DFT results

* clean α-Al2O3(0001) surface, surface Al atom (bonded to 3 O, and to C of the adsorbate; 0.7 Å above the adsorbate-free surface's top heavy atom) beside reacted SiMe3(OMe) (split into C3H9OSi (on Al and O) and CH3 (on Al)), surface coverage 0.73 nm⁻²: HSE06 ΔSCF on r²SCAN+rVV10 geometries (remark: its lab check passed, but had no case like this; other products may be lower) core-level Al 2p3/2 binding-energy shift (relative to the substrate's own line) -0.66 eV
* clean NiAl(110), surface Al atom (bonded to 6 Ni and 4 Al, and to C of the adsorbate; level with the adsorbate-free surface's top heavy atom; one of 2 alike) beside intact adsorbed CF, surface coverage 1.08 nm⁻²: RPBE ΔSCF on r²SCAN+rVV10 geometries (remark: its lab check passed, but had no case like this; at best metastable, as a reacted form is lower) core-level Al 2p3/2 binding-energy shift (relative to the substrate's own line) 0.10 eV
* clean RuAl(110), surface Al atom (bonded to 6 Ru and Al, and to O of the adsorbate; 0.1 Å above the adsorbate-free surface's top heavy atom) beside intact adsorbed Ti(OMe)4, surface coverage 1.00 nm⁻²: RPBE ΔSCF on r²SCAN+rVV10 geometries (remark: its lab check passed, but had no case like this) core-level Al 2p3/2 binding-energy shift (relative to the substrate's own line) 0.56 eV